Simulation summary

Formula; Symmetry; System; Theory; Remark; Result
BiSb2GaTe6; P1; Va_Te[0] center (next to 2 Ga), 30-atom cell, chemical potentials of the pure elements; r2SCAN+D3(BJ); -; defect formation energy 1.15 eV
La2ScFeO6; P-1; -; r2SCAN; not the ground state; highest spin magnetic moment among all atomic sites 4.051 μB
BaNbRhAs2(100); I-4m2; 8.2 Å thick; r2SCAN+SOC; doubtful: it includes the strain energy of another functional's geometry; γ_surf 1.15 J m-2
Ir2Sn3(100); C2/c; 9.9 Å thick; BLYP; -; near-Fermi-level density of states (DOS, window half-width ≈ 0.2 eV) 0.483 states/eV per atom
Gd3CuO6; P-1; (110) surface, 11.8 Å film; r2SCAN; -; ionization potential 5.67 eV
GdP5; P21/m; -; r2SCAN; -; highest spin magnetic moment among all atomic sites 7.066 μB
Zr4InGeN2; P-6m2; -; HSE06; -; near-Fermi-level density of states (DOS, window half-width ≈ 0.4 eV) 0.362 states/eV per atom
CuCd2GaTe4; I-42m; -; r2SCAN; -; calculated E_g 0.75 eV
GaAl2N3; P4/nmm; O_N center (next to 5 Al and 1 Ga), 1-in-24 replacement; SOGGA; doubtful: it includes the strain energy of another functional's geometry; substitutional energy -1.19 eV
MnNiSn; P63/mmc; -; r2SCAN; -; atomic volume 15.3 Å^3/atom
MgTe2; Pnnm; -; HSE06; -; "cell length a 5.783 Å; b-axis lattice constant 7.072 Å; c lattice constant 4.438 Å; mass density 5.114 g/cm3; average nearest-neighbour interatomic distance 2.808 Å; min. internuclear distance 2.746 Å"
TiPt2S5Se; P3m1; -; rVV10; -; near-Fermi-level density of states (DOS, window half-width ≈ 0.4 eV) 0.207 states/eV per atom